First-principles data

At the DFT-r2SCAN level, face-centered cubic Cu(100) with randomly deposited, annealed O at an areal density of 7.8 atoms/nm² (2 structures sampled and averaged, surface repeat unit of 102 Å²) shows a mean Cu-O bond length between added atoms and the substrate of 1.92 Å.